Calculated properties

When P_Ge (next to 1 Pb and 3 Si) in PbSi2Ge3 (P3m1) (biaxially strained by +0.75% in the (0001) plane ({111} in cubic notation), substituted fraction 1/12) is calculated with DFT-PBE, the density of electronic states g(E) within roughly 0.4 eV on either side of the Fermi level is 0.239 states/eV per atom.
We ran DFT-PBE on a (111)-oriented L12 Fe3Ga surface (Pm-3m) (4.2 Å thick) and found that its density of electronic states g(E) within roughly 0.2 eV on either side of the Fermi level is 1.114 states/eV per atom, its spin polarization near the Fermi level is -72.50 % and its maximum local spin moment is 2.536 μ_B.
We ran PBE+D3(BJ) on a freestanding sheet of AgGaBr4 (C2/m) (1 ML) and found that its VBM depth below vacuum is 6.04 eV.
When the (100) surface of In3AsSb2 (I-4m2) (6.8 Å film) is calculated with DFT-r2SCAN, the mean nearest-neighbor separation is 2.745 Å, the vertical distance between the film's topmost and bottommost nuclei is 5.196 Å and the shortest interatomic distance is 2.644 Å.
We ran MACE-MPA-0 (machine-learned potential) on the (10-10) surface of H4NF (P63mc) (11.3 Å film) and found that its surface energy σ is 0.29 J/m2.
When a (11-20)-oriented GeSb2Se4 surface (R-3m) (9.7 Å thick) is calculated with DFT-PBEsol, the density of electronic states g(E) within roughly 0.2 eV on either side of the Fermi level is 0.300 states/eV per atom.
When a (110)-oriented LaAlGe surface (I41md) (4.5 Å thick) is calculated with DFT (LDA), the surface energy σ is 1.17 J/m2.
We ran DFT-PBEsol on the (11-20) surface of YAl2Si2 (P-3m1) (10.4 Å film) and found that its mean nearest-neighbor separation is 2.568 Å, its vertical distance between the film's topmost and bottommost nuclei is 8.687 Å and its shortest interatomic distance is 2.480 Å.
When a (001) film of Cu (about 14 Å thick, with Pd for the outermost Cu) is calculated with DFT-PBEsol, the workfunction is 5.27 eV.
We ran PBE+D3(BJ) on a freestanding sheet of Sb2Se2Te (R3m) (thickness of 2 layers) (remark: doubtful) and found that its electron affinity (EA) is 5.04 eV.
When Al3InGa2P3As3 (Cm) is calculated with DFT-PBEsol, the average volume per atom is 22.3 Å3/atom.
We ran DFT-PBEsol on a (11-20)-oriented NaCrSe2 surface (R-3m) (3.7 Å thick) and found that its workfunction is 4.01 eV.
When the (11-20) surface of Ge2SiC (P3m1) (7.1 Å film) is calculated with DFT-r2SCAN, the computed direct gap E_g,dir is 0.690 eV.
We ran DFT-PBE on neutral Si_Ge (site 1 of 3) in TaSi5Ge6 (P-4m2) (cell size N_atoms = 24) and found that its density of electronic states g(E) within roughly 0.4 eV on either side of the Fermi level is 0.326 states/eV per atom.
We ran r2SCAN+rVV10 on a freestanding sheet of NbWTe3S and found that its workfunction is 5.17 eV.
We ran DFT-PBEsol on ordered SrHf0.5Zr0.5O3 (I4/m) and found that its m_e* is 0.67 mₑ.
When AgInSn (P3m1) is calculated with PET-OMAD-S (machine-learned potential), the average volume per atom is 22.6 Å3/atom.
When neutral v_Ti (next to 6 Al, 4 Ga and 2 Ti) in TiGaAl (I41md) (cell size N_atoms = 24) is calculated with DFT-PBEsol, the mean radial displacement of the defect's first coordination shell (positive outward) is -0.033 Å and the maximum change in position of a host atom is 0.094 Å.
We ran PET-OMat-S (machine-learned potential) on a (110)-oriented CuScSe2 surface (I-42d) (8.0 Å thick) and found that its surface energy σ is 0.24 J/m2.
When neutral v_Hf (next to 4 S and 2 Se) in a sheet of HfSSe (cell size N_atoms = 36) is calculated with SCAN (remark: doubtful), the workfunction is 6.56 eV.
When MoSeTe (R3m) is calculated with HSE06@PBE (remark: doubtful: differences from other cells or methods may come from unequal k-meshes, smearings or other settings), the computed largest spacing between adjacent energy levels near the Fermi level is 1.036 eV and the computed E_gap (HOMO-LUMO) is 1.036 eV.
We ran DFT-PBE on NaGdO2 (I41/amd) and found that its computed VBM–CBM gap is 3.17 eV.
We ran DFT-PBE on a (11-20)-oriented AgCuCl2 surface (P3m1) (3.9 Å thick) and found that its surface energy σ is 0.03 J/m2.
We ran DFT-PBEsol on a (11-20)-oriented AlBNAs surface (R3m) (6.5 Å thick) and found that its VBM depth below vacuum is 4.97 eV.